| Crystal | Symmetry | System | Method | Remark | Result | measured |
|---|---|---|---|---|---|---|
| In4AlGaSe3S3 | #8 | - | PBE+D3(BJ) | - | mean distance from Ga to its 4 nearest neighbours 2.557 Å; mean distance from Al to its 4 nearest neighbours 2.457 Å | - |
| tin monocarbide (SnC) | #160 | Cu_i[0] center, carbon-rich, 32 atoms/cell | PBEsol | - | formation energy 2.33 eV | - |
| SrZrAl2Ge2 | #44 | - | PBE | - | density of states within about 0.2 eV of the Fermi level 0.265 states/eV per atom | - |
| hcp Al | P63/mmc | (10-10) surface, 12.3 Å film | PBE | doubtful: it includes the strain energy of another functional's geometry | surface energy 0.81 J/m² | Al (fcc, Fm-3m): mean surface energy 1.169 J/m² (polycrystal, ultrasonic measurement) |
| LaLu2YO6 | Pm | - | PBEsol | - | formation energy -3.51 eV per atom | - |
| CoFe | Cmmm | (100) surface, 4.2 Å film | PBEsol | - | surface energy 2.96 J/m² | - |
| ScYN2 | P4/mmm | - | r2SCAN | doubtful: it includes the strain energy of another functional's geometry | formation energy -1.99 eV per atom | - |
| Cd5S2SeTe2 | #8 | Vac_S[0] center (site 2 of 2), supercell size: 30 atoms | PBEsol | - | mean outward shift of the defect site's first shell of neighbours -0.149 Å; largest shift of a host atom 0.823 Å | - |